Simulation summary

[r²SCAN+U] Rb2CrVF6 (#139): net magnetic moment = 0.00 μB per atom
[r²SCAN+D4] AlH2Cl (#12): net magnetic moment = 0.00 μB per atom
[HSE06+D3] CuSbS2 (Pnma): net magnetic moment = 0.00 μB per atom
[HSE06] CuTaS3 (#62): net magnetic moment = 0.00 μB per atom
[r²SCAN+rVV10] Cs2AgCoCl6 (#225): net magnetic moment = 0.00 μB per atom
[r2SCAN] RhZr2Se6 (P-31m): net magnetic moment = 0.00 μB per atom
[r2SCAN] rammelsbergite (NiAs2) (Pnnm): net magnetic moment = 0.00 μB per atom
[r2SCAN] NiBe9 (#166): net magnetic moment = 0.00 μB per atom
[r²SCAN+U] KNaCoO3 (C2/c): net magnetic moment = 0.00 μB per atom
[r2SCAN] LiNiZn2 (#225): net magnetic moment = 0.00 μB per atom
[r2SCAN] CuReO4 (#121): net magnetic moment = 0.00 μB per atom
[r2SCAN] RbAcTi2O6 (#20): net magnetic moment = 0.00 μB per atom
[r²SCAN+rVV10] NbSCl3 (#15): net magnetic moment = 0.00 μB per atom
[r²SCAN+U] LaFeMoO6 (#143): net magnetic moment = 0.00 μB per atom
[r²SCAN+U] CsCrCl3 (C2/c): net magnetic moment = 0.00 μB per atom
[r²SCANh] monoclinic Y2WO6: net magnetic moment = 0.00 μB per atom
[PBE] TiNb2Sn (#40): net magnetic moment = 0.00 μB per atom
[r2SCAN] Ba2ThMoO6 (I4/m): net magnetic moment = 0.00 μB per atom
[r2SCAN] AcNi2Sn2 (#129): net magnetic moment = 0.00 μB per atom
[r2SCAN] NaBC2O6 (C2221): net magnetic moment = 0.00 μB per atom
[r²SCAN+rVV10] Ca3La2Sn3 (P63/mcm): net magnetic moment = 0.00 μB per atom
[r2SCAN] Y2Co2SnC (Immm): net magnetic moment = 0.00 μB per atom
[r²SCAN+rVV10] Li3PaSe4 (#139): net magnetic moment = 0.00 μB per atom
[r2SCAN] KLaTc2O6 (#51): net magnetic moment = 0.00 μB per atom
[r2SCAN] Ca3CoNi8 (#166): net magnetic moment = 0.37 μB per atom
[r2SCAN] NaNO2 (#113): net magnetic moment = 0.00 μB per atom
[r2SCAN] Y5Rh9Al2B2 (#166): net magnetic moment = 0.00 μB per atom
[PBE] V2Ni4Pt3Sn (C2/m): net magnetic moment = 0.00 μB per atom
[PBE] Hf3GeB4 (#187): net magnetic moment = 0.00 μB per atom
[r²SCAN+U] K2Tl2Ni3Cl10 (#12): net magnetic moment = 0.00 μB per atom
[r2SCAN] CuNi(TeO3)2 (#14): net magnetic moment = 0.00 μB per atom
[r2SCAN] RbReF5 (#12): net magnetic moment = 0.00 μB per atom